Calculated properties

* TiAlN2 in I41/amd, no. 141, B(i) diffusion, on the way B takes a site of N and pushes that atom out, at the highest saddle for diffusion within the (001) plane, B next to 1 N: r²SCAN lower local-mode energy ħω_⊥ of boron transverse to the path (frozen host) 60 meV, energy ħω of the higher of the two B modes transverse to the diffusion path (frozen lattice) 150 meV
* Ru2Al3 in I4/mmm, no. 139, B at an interstitial site (B(i)), ground-state configuration, B adjacent to 2 Al and 4 Ru: r²SCAN smallest ħω of the three localized B modes in a rigid host lattice 72 meV, B vibrational energy ħω (middle of three modes, frozen host lattice) 73 meV, vibrational quantum hν of B in a rigid host (stiffest of three modes) 103 meV